Within r²SCAN+rVV10, MnCo7 (Fm-3m) is found to have an E_form of 0.0 eV/atom.

Within HSE06, LaPdGeO (P4/nmm) (remark: doubtful: it includes the strain energy of another functional's geometry) is found to have an E_form of -1.6 eV/atom.

AgRb3I2 (Immm) was studied in r²SCAN, where its E_form equals -1.2 eV/atom.

Ti4Ga3Hg (I4/mmm) was studied in PBEsol, where its E_form equals -0.4 eV/atom.

PdMg2 (I4/mmm) was studied in r²SCAN, where its E_form equals -0.5 eV/atom.

Within PBEsol+D3(BJ), In2Ga2Te5Se (Cm) (remark: doubtful: it includes the strain energy of another functional's geometry) is found to have an E_form of -0.2 eV/atom.

Within r²SCAN, VCsCl6 (F-43m) is found to have an E_form of -1.5 eV/atom.

Within PET-MAD-S 1.6 (machine-learned potential), Cd2CaCs2S4 (C2/m) is found to have an E_form of -1.4 eV/atom.